Co2(CO3)Cl2 (space group P21/m) by HSE06 → computed E$_g$ 3.35 eV
Co$_3$Si (space group I4/mcm, #140) by r²SCAN → net magnetic moment μ 0.23 μB per atom